HSE06 on r²SCAN geometries run on amorphous In-Ga mixed oxide with a molar In-to-Ga ratio of 2:1, O atom (bonded to 2 In and 1 Ga at 1.78 to 2.14 Å), quenched, defect-free, sample ID 8 (remark: such values missed their lab check; a learned potential made the glass) finished: C_Q(¹⁷O) = 5.52 MHz